Relaxed structures from a DFT study of interstitial Ag at the perfect screw dislocation in ZnS (F-43m)

They can include metastable forms and reference structures, such as a clean host or a free molecule. Learned potentials proposed many of the starting structures, and made any amorphous part.

The defect in the dipole's cell (AgS288Zn288, net moment 1 μB), relaxed in r2SCAN:
577
Lattice="20.1315 -18.6379 1.9058 19.5898 18.6379 -1.9058 0 0 15.2456" pbc="T T T"
S 13.949 11.965 -0.756
Zn 13.946 9.641 -0.737
Zn 27.159 9.781 -0.701
Zn 24.951 6.651 -0.556
S 18.361 8.894 -0.569
S 24.965 8.981 -0.567
S 22.764 5.844 -0.483
Zn 18.355 6.564 -0.517
Zn 20.551 9.697 -0.515
Zn 16.14 12.753 -0.54
Zn 22.742 12.834 -0.453
Zn 22.764 3.515 -0.351
S 20.554 12.027 -0.449
S 16.12 15.077 -0.371
S 22.714 15.162 -0.258
Zn 18.299 15.886 -0.246
S 1.926 -0.387 0.099
Zn 37.341 0.354 0.076
Zn 4.094 0.432 0.177
Zn 25.151 -2.697 0.301
Zn 11.926 -2.745 0.397
S 8.487 -0.344 0.385
S 4.041 2.752 0.426
S 29.641 -3.451 0.522
Zn 6.228 3.538 0.606
Zn 29.646 -5.792 0.734
Zn 32.687 3.436 0.712
S 6.225 5.864 0.659
S 32.695 5.783 0.819
Zn 8.433 6.606 0.881
Zn 10.629 9.708 0.925
Zn 31.867 -2.778 1.017
Zn 9.791 -5.752 1.129
S 31.987 -0.472 1.123
S 10.66 2.677 1.064
S 12.85 5.773 1.115
Zn 28.247 6.687 1.144
Zn 10.648 0.351 1.156
S 30.442 2.823 1.181
S 15.058 8.866 1.181
S 28.265 9.01 1.182
S 7.582 -6.527 1.313
Zn 12.868 3.438 1.273
S 26.06 5.881 1.341
Zn 15.054 6.538 1.27
Zn 17.252 9.659 1.327
Zn 23.855 9.743 1.349
S 9.811 -3.421 1.352
S 19.467 5.801 1.399
Zn 21.656 6.607 1.42
S 21.664 8.937 1.388
S 17.253 11.987 1.367
S 23.861 12.074 1.436
S 17.283 2.667 1.462
Zn 19.47 3.471 1.536
Zn 26.051 3.554 1.472
Zn 19.442 12.788 1.463
Zn 5.304 -2.656 1.605
S 15.129 -0.468 1.577
S 23.87 2.742 1.564
S 19.417 15.115 1.642
Zn 17.311 0.339 1.68
Zn 21.597 15.929 1.67
S 21.711 -0.401 1.796
S 28.176 -0.39 1.796
Zn 23.881 0.415 1.805
Zn 34.07 0.347 1.87
S 38.372 -0.431 1.995
Zn 0.821 0.388 2.025
S 19.653 -3.527 2.07
Zn 15.257 -2.772 2.078
Zn 21.837 -2.723 2.101
S 5.194 -0.352 2.066
Zn 30.183 0.676 2.064
S 17.58 -15.967 2.347
Zn 19.765 -15.158 2.298
S 17.508 -6.651 2.347
Zn 19.697 -5.853 2.29
S 13.085 -3.561 2.309
S 26.272 -3.477 2.252
Zn 28.471 -2.689 2.346
Zn 7.359 0.454 2.293
S 19.744 -12.829 2.418
Zn 21.938 -12.034 2.431
S 21.932 -9.704 2.421
Zn 17.515 -8.98 2.445
S 24.116 -6.587 2.361
Zn 15.315 -12.095 2.533
Zn 24.13 -8.917 2.488
Zn 26.317 -5.81 2.468
S 33.84 2.632 2.535
S 7.342 2.769 2.523
S 15.317 -9.762 2.582
Zn 13.104 -5.874 2.553
S 28.556 -9.698 2.673
S 30.75 -6.594 2.69
S 9.541 5.811 2.817
Zn 31.594 6.606 2.754
Zn 10.893 -8.902 2.883
Zn 9.544 3.477 2.925
S 11.736 8.904 2.86
S 10.898 -6.569 2.99
Zn 32.961 -5.87 3.019
S 29.356 5.957 3.04
Zn 11.746 6.571 2.992
S 13.949 11.973 3.03
S 32.934 -3.534 3.074
Zn 29.33 3.654 3.093
Zn 13.946 9.646 3.061
Zn 27.161 9.783 3.111
Zn 6.466 -5.766 3.245
S 11.815 -0.524 3.212
S 13.971 2.642 3.212
S 16.164 5.763 3.194
S 18.362 8.894 3.239
S 24.967 8.983 3.244
Zn 16.167 3.432 3.343
S 22.765 5.844 3.328
Zn 18.356 6.563 3.293
Zn 24.954 6.653 3.252
Zn 20.553 9.696 3.294
Zn 16.14 12.76 3.265
Zn 35.129 -2.778 3.436
Zn 8.603 -2.613 3.403
Zn 13.989 0.303 3.433
S 27.164 2.776 3.372
S 20.556 12.026 3.36
Zn 22.745 12.832 3.357
S 16.124 15.087 3.426
S 6.431 -3.433 3.466
Ag 31.98 -0.565 3.524
S 20.581 2.705 3.459
Zn 22.764 3.515 3.459
S 22.717 15.16 3.55
S 18.431 -0.433 3.618
Zn 18.306 15.888 3.558
S 24.948 -0.381 3.745
Zn 20.609 0.377 3.679
Zn 27.095 0.44 3.669
S 35.052 -0.454 3.86
S 1.924 -0.39 3.908
Zn 37.244 0.349 3.913
S 16.366 -3.554 4.003
S 22.95 -3.497 4.036
Zn 18.545 -2.751 3.955
Zn 4.092 0.43 3.986
Zn 25.139 -2.698 4.114
S 20.875 -15.927 4.191
Zn 23.06 -15.122 4.241
S 20.807 -6.618 4.209
Zn 16.405 -5.876 4.249
Zn 23 -5.824 4.247
Zn 11.927 -2.744 4.208
S 8.488 -0.344 4.195
S 4.038 2.75 4.237
Zn 16.446 -15.197 4.281
S 23.048 -12.794 4.34
Zn 18.629 -12.074 4.332
S 18.625 -9.742 4.347
Zn 20.82 -8.948 4.32
S 29.632 -3.454 4.348
S 16.431 -12.864 4.419
S 25.242 -9.68 4.411
S 14.214 -6.653 4.448
S 27.434 -6.578 4.406
Zn 6.226 3.535 4.418
Zn 25.244 -12.01 4.457
Zn 14.215 -8.978 4.501
Zn 32.727 3.471 4.513
S 6.222 5.861 4.471
Zn 27.448 -8.914 4.554
Zn 29.636 -5.798 4.557
S 32.709 5.808 4.625
Zn 8.431 6.6 4.693
Zn 10.626 9.694 4.738
S 12.002 -9.698 4.758
Zn 30.15 0.689 4.837
Zn 9.792 -5.751 4.941
S 10.66 2.676 4.875
S 12.851 5.771 4.925
Zn 10.648 0.351 4.967
S 30.462 2.949 4.992
Zn 28.243 6.7 4.97
S 15.057 8.865 4.983
S 28.264 9.02 5.002
S 7.583 -6.525 5.125
Zn 31.829 -2.851 5.056
Zn 12.868 3.437 5.084
Zn 15.055 6.537 5.077
Zn 17.25 9.659 5.134
S 9.812 -3.42 5.163
S 19.467 5.801 5.21
S 26.059 5.888 5.154
Zn 21.656 6.607 5.23
S 21.664 8.938 5.199
Zn 23.856 9.743 5.16
S 17.254 11.988 5.17
S 23.861 12.074 5.247
S 17.283 2.667 5.273
Zn 19.47 3.472 5.347
Zn 26.045 3.561 5.262
Zn 19.443 12.79 5.27
Zn 5.306 -2.658 5.414
S 15.13 -0.468 5.388
S 23.868 2.744 5.377
S 19.422 15.116 5.446
Zn 17.312 0.339 5.492
Zn 21.601 15.93 5.477
S 21.709 -0.4 5.615
S 28.22 -0.334 5.607
Zn 23.876 0.419 5.631
S 38.364 -0.43 5.787
Zn 0.814 0.388 5.826
S 19.653 -3.525 5.884
Zn 15.257 -2.772 5.89
Zn 21.836 -2.721 5.915
S 31.804 -0.608 5.933
S 5.196 -0.354 5.873
Zn 33.938 0.306 5.892
Zn 19.755 -15.165 6.111
Zn 19.699 -5.851 6.103
S 13.085 -3.56 6.122
S 26.275 -3.46 6.059
Zn 7.36 0.453 6.102
S 17.564 -15.968 6.159
S 19.74 -12.834 6.231
Zn 21.934 -12.036 6.243
S 21.933 -9.705 6.232
S 17.51 -6.647 6.16
S 24.119 -6.582 6.173
Zn 28.468 -2.646 6.157
Zn 15.329 -12.082 6.345
Zn 17.521 -8.975 6.257
Zn 24.13 -8.914 6.3
Zn 26.319 -5.796 6.282
S 7.341 2.767 6.334
S 15.322 -9.753 6.393
Zn 13.105 -5.872 6.365
S 33.83 2.632 6.351
S 28.553 -9.704 6.485
S 30.753 -6.61 6.502
S 9.539 5.806 6.628
Zn 31.595 6.603 6.568
Zn 10.894 -8.898 6.697
Zn 9.543 3.474 6.736
S 11.736 8.895 6.672
S 10.899 -6.566 6.804
Zn 32.982 -5.949 6.848
Zn 11.745 6.563 6.804
S 33.008 -3.64 6.92
Zn 29.3 3.642 6.903
S 29.356 5.948 6.861
Zn 13.953 9.615 6.881
Zn 27.159 9.787 6.929
S 13.967 11.932 6.858
S 11.816 -0.524 7.023
S 13.971 2.642 7.023
S 16.162 5.763 7.003
S 18.361 8.894 7.048
Zn 6.467 -5.766 7.058
S 22.763 5.847 7.141
Zn 18.354 6.564 7.103
Zn 24.951 6.655 7.065
S 24.965 8.985 7.058
Zn 20.552 9.697 7.104
Zn 16.15 12.745 7.078
Zn 8.604 -2.613 7.214
Zn 13.989 0.303 7.244
S 27.146 2.799 7.183
Zn 16.167 3.432 7.153
S 20.555 12.027 7.17
Zn 22.744 12.833 7.167
S 16.15 15.067 7.245
S 6.433 -3.433 7.277
Zn 35.166 -2.786 7.261
S 20.58 2.707 7.271
Zn 22.762 3.518 7.27
S 18.43 -0.432 7.432
S 22.718 15.162 7.359
Zn 18.321 15.885 7.371
Zn 20.607 0.379 7.495
Zn 27.125 0.482 7.469
S 24.981 -0.369 7.557
S 35.123 -0.482 7.698
S 1.927 -0.388 7.707
Zn 37.276 0.347 7.725
S 16.366 -3.554 7.815
S 22.956 -3.491 7.848
Zn 18.545 -2.75 7.768
Zn 4.095 0.431 7.792
Zn 25.146 -2.691 7.925
S 20.871 -15.927 8.002
S 20.81 -6.616 8.021
Zn 11.927 -2.744 8.02
S 8.489 -0.345 8.005
S 4.039 2.751 8.047
Zn 16.44 -15.206 8.1
Zn 23.057 -15.123 8.052
Zn 18.627 -12.076 8.145
Zn 20.821 -8.947 8.132
Zn 16.405 -5.876 8.062
Zn 23.002 -5.82 8.058
S 29.635 -3.449 8.13
S 16.429 -12.869 8.232
S 23.046 -12.794 8.151
S 18.626 -9.743 8.159
S 25.242 -9.678 8.222
S 27.439 -6.574 8.214
Zn 6.226 3.536 8.228
Zn 25.243 -12.009 8.268
Zn 14.215 -8.978 8.314
S 14.214 -6.653 8.26
Zn 32.732 3.448 8.321
S 6.222 5.862 8.282
Zn 27.448 -8.91 8.364
Zn 29.644 -5.788 8.362
S 32.699 5.788 8.437
Zn 8.431 6.602 8.504
Zn 10.628 9.698 8.546
S 12.002 -9.701 8.571
Zn 31.847 -2.78 8.733
S 10.66 2.675 8.687
S 12.85 5.768 8.738
Zn 9.792 -5.75 8.755
Zn 10.649 0.35 8.779
S 30.459 2.852 8.752
Zn 28.243 6.696 8.786
S 15.062 8.852 8.804
S 28.265 9.016 8.816
S 7.582 -6.521 8.94
Zn 12.868 3.434 8.896
Zn 15.056 6.527 8.893
Zn 17.253 9.652 8.949
S 9.811 -3.419 8.977
Zn 30.241 0.631 9.025
S 19.464 5.804 9.022
S 26.056 5.893 8.97
Zn 21.653 6.61 9.043
S 21.661 8.94 9.011
Zn 23.852 9.745 8.974
S 17.26 11.979 8.987
S 17.281 2.669 9.085
Zn 26.036 3.569 9.085
S 23.858 12.077 9.06
Zn 19.445 12.787 9.084
Zn 5.308 -2.657 9.225
S 15.128 -0.468 9.2
S 23.865 2.745 9.189
Zn 19.468 3.474 9.159
Zn 17.309 0.341 9.305
S 19.432 15.113 9.261
Zn 21.608 15.931 9.29
S 21.719 -0.398 9.425
S 28.229 -0.348 9.407
Zn 23.889 0.419 9.438
S 31.914 -0.654 9.528
S 38.397 -0.433 9.594
Zn 33.969 0.293 9.646
Zn 0.837 0.391 9.635
S 19.656 -3.525 9.695
Zn 15.256 -2.772 9.702
Zn 21.84 -2.72 9.727
S 5.199 -0.352 9.681
Zn 19.755 -15.163 9.925
Zn 19.699 -5.851 9.914
S 13.085 -3.561 9.933
S 26.285 -3.459 9.868
Zn 7.363 0.454 9.912
S 17.567 -15.97 9.974
S 19.741 -12.832 10.043
S 21.933 -9.704 10.044
S 17.51 -6.65 9.971
S 24.122 -6.581 9.984
Zn 28.493 -2.68 9.965
Zn 21.935 -12.035 10.055
Zn 17.518 -8.979 10.068
Zn 24.131 -8.913 10.111
Zn 26.323 -5.797 10.09
S 7.342 2.768 10.145
Zn 15.322 -12.093 10.158
S 15.319 -9.761 10.205
Zn 13.105 -5.874 10.177
S 33.828 2.621 10.164
S 28.554 -9.703 10.295
S 30.757 -6.609 10.307
S 9.54 5.808 10.439
Zn 31.598 6.593 10.381
Zn 10.894 -8.901 10.509
Zn 9.544 3.475 10.547
S 11.736 8.897 10.483
S 10.898 -6.569 10.616
Zn 32.987 -5.935 10.65
Zn 11.745 6.565 10.615
S 33.014 -3.638 10.671
Zn 29.314 3.603 10.699
S 29.365 5.911 10.66
Zn 13.952 9.618 10.692
Zn 27.158 9.783 10.743
S 13.966 11.934 10.666
S 11.814 -0.524 10.836
S 13.971 2.642 10.836
S 16.162 5.763 10.821
Zn 6.463 -5.764 10.872
Zn 18.354 6.563 10.917
Zn 24.948 6.657 10.881
S 18.36 8.893 10.865
S 24.963 8.986 10.87
Zn 20.55 9.698 10.919
Zn 16.148 12.744 10.888
Zn 8.601 -2.613 11.028
S 27.151 2.786 10.99
Zn 16.166 3.432 10.968
S 22.761 5.847 10.953
S 20.552 12.028 10.987
Zn 22.741 12.835 10.982
S 16.154 15.065 11.047
S 6.429 -3.431 11.092
Zn 35.155 -2.79 11.061
Zn 13.987 0.302 11.056
S 20.578 2.706 11.082
Zn 22.759 3.518 11.084
S 18.431 -0.432 11.242
S 22.714 15.163 11.178
Zn 18.323 15.884 11.18
Zn 20.609 0.379 11.303
Zn 27.136 0.471 11.289
S 24.992 -0.374 11.366
S 35.155 -0.48 11.473
S 1.943 -0.388 11.518
Zn 37.299 0.346 11.522
S 16.366 -3.556 11.626
Zn 18.545 -2.75 11.579
Zn 4.107 0.434 11.604
S 22.962 -3.491 11.659
Zn 25.154 -2.697 11.737
S 20.876 -15.925 11.813
S 20.811 -6.616 11.832
Zn 11.925 -2.745 11.832
S 8.486 -0.344 11.819
Zn 16.435 -15.212 11.915
Zn 23.061 -15.12 11.864
Zn 20.82 -8.947 11.943
Zn 16.403 -5.878 11.873
Zn 23.004 -5.82 11.87
S 29.64 -3.456 11.943
S 4.044 2.753 11.858
S 16.427 -12.873 12.045
S 23.048 -12.792 11.963
Zn 18.624 -12.077 11.957
S 18.625 -9.744 11.971
S 25.243 -9.677 12.033
S 27.44 -6.575 12.024
Zn 6.23 3.538 12.039
Zn 25.245 -12.007 12.079
Zn 14.213 -8.983 12.125
S 14.212 -6.658 12.071
Zn 32.734 3.436 12.138
S 6.225 5.863 12.093
Zn 27.449 -8.91 12.174
Zn 29.647 -5.794 12.168
S 32.699 5.781 12.252
Zn 8.433 6.603 12.315
S 12.001 -9.711 12.381
Zn 10.628 9.7 12.357
Zn 31.869 -2.797 12.478
S 10.66 2.676 12.499
Zn 9.79 -5.752 12.566
Zn 10.647 0.351 12.59
S 30.458 2.846 12.576
S 12.85 5.772 12.55
Zn 28.253 6.671 12.591
S 15.056 8.863 12.623
S 28.267 8.997 12.622
Zn 12.868 3.437 12.708
Zn 15.054 6.536 12.707
S 7.581 -6.525 12.752
S 9.81 -3.421 12.788
S 19.464 5.802 12.835
S 26.059 5.884 12.777
S 21.661 8.939 12.823
Zn 17.25 9.657 12.764
Zn 23.852 9.745 12.786
S 17.252 11.985 12.805
Zn 30.247 0.628 12.914
S 17.281 2.667 12.898
Zn 26.042 3.56 12.899
Zn 21.653 6.608 12.855
S 23.858 12.076 12.872
Zn 19.439 12.789 12.899
Zn 5.303 -2.655 13.04
S 15.128 -0.469 13.011
S 23.867 2.742 12.997
Zn 19.469 3.472 12.971
S 31.982 -0.642 13.139
Zn 17.31 0.339 13.115
S 19.417 15.116 13.083
Zn 21.596 15.932 13.108
S 21.718 -0.4 13.232
S 28.237 -0.354 13.228
Zn 23.889 0.416 13.246
S 38.419 -0.432 13.396
Zn 34.013 0.311 13.407
Zn 0.855 0.394 13.443
S 19.656 -3.526 13.505
Zn 15.255 -2.773 13.513
Zn 21.84 -2.722 13.537
S 5.195 -0.351 13.5
Zn 19.757 -15.162 13.735
Zn 19.698 -5.852 13.725
S 13.083 -3.563 13.744
S 26.291 -3.46 13.682
Zn 7.36 0.455 13.727
S 17.571 -15.971 13.786
S 17.509 -6.651 13.782
S 24.123 -6.581 13.795
Zn 28.501 -2.683 13.779
S 19.741 -12.831 13.854
Zn 21.935 -12.034 13.866
S 21.934 -9.703 13.855
Zn 17.516 -8.98 13.879
Zn 24.131 -8.913 13.922
Zn 26.324 -5.798 13.901
Zn 15.319 -12.096 13.97
S 15.317 -9.763 14.016
Zn 13.103 -5.876 13.988
S 33.829 2.62 13.986
S 7.343 2.77 13.957
S 28.555 -9.702 14.106
S 30.756 -6.606 14.119
Zn 31.593 6.59 14.193
Zn 10.892 -8.907 14.319
S 9.541 5.811 14.251
S 11.735 8.904 14.296
S 10.897 -6.574 14.425
Zn 9.544 3.477 14.359
Zn 11.746 6.571 14.427
Zn 32.985 -5.929 14.452
S 33.012 -3.633 14.462
Zn 29.322 3.582 14.548
S 29.364 5.899 14.474
S 11.814 -0.524 14.647
S 13.971 2.642 14.647
S 16.163 5.764 14.631
Zn 6.463 -5.763 14.682
Zn 8.601 -2.613 14.839
S 27.149 2.777 14.803
Zn 16.166 3.433 14.779
S 6.429 -3.431 14.903
Zn 35.157 -2.804 14.855
Zn 13.988 0.303 14.867
S 20.581 2.705 14.893
S 18.43 -0.434 15.051
Zn 20.607 0.377 15.111
Zn 27.139 0.462 15.105
S 35.204 -0.482 15.238
S 24.984 -0.375 15.174
S 16.365 -3.557 15.437
Zn 18.544 -2.752 15.389
S 22.959 -3.493 15.47
S 20.883 -15.923 15.622
S 20.809 -6.617 15.643
Zn 16.433 -15.21 15.724
Zn 23.066 -15.118 15.674
Zn 16.402 -5.879 15.684
Zn 23.002 -5.822 15.68
S 23.051 -12.79 15.773
Zn 18.624 -12.077 15.767
S 18.624 -9.744 15.782
S 25.245 -9.677 15.844
Zn 20.819 -8.948 15.754
S 27.44 -6.574 15.836
S 16.427 -12.872 15.856
Zn 25.247 -12.007 15.89
Zn 14.211 -8.984 15.936
S 14.211 -6.658 15.882
Zn 27.45 -8.91 15.985
S 11.999 -9.713 16.192
